Calculated properties

HSE run on Pb6S2SeTe3 in C2/m, #12, +1.5% biaxial strain in the (001) plane, other dimensions held finished: energy at which optical absorption first reaches 10 per micrometre = 1.803 eV, R at 589 nm = 52.75 %, refractive index n (λ = 589 nm) = 6.043, optical extinction coefficient at a wavelength of 589 nm = 1.244, refractive index n (λ = 193 nm) = 0.829, optical extinction coefficient at a wavelength of 193 nm = 1.387